Calculated properties

| Compound | Symmetry | Case | Method | Remark | Result |
|---|---|---|---|---|---|
| FeIK$_{2}$O$_{6}$ | Fm$\bar{3}$m | neutral Fe vacancy (VFe), calculated in a cell of 40 atoms | rVV10 | not the ground state; doubtful: the moment doesn't fit the electron count, so bands are partly filled on this k-mesh | net spin moment of the cell 17.14 μB; largest spin moment on one atom 3.758 μB |
| BaFMnP | P4/nmm | - | r2SCAN meta-GGA | - | density of states within about 0.4 eV of the Fermi level 0.277 states/eV per atom; largest spin moment on one atom 4.310 μB |
| (110) NTa surface | I4$_{1}$md | 13.3 Å thin film | HSE06 hybrid DFT | - | ionization energy 3.16 eV |
| KRb3Cu2Au2Cl4Br8 | P-4m2 | - | r²SCANh | - | calculated band gap 0.92 eV |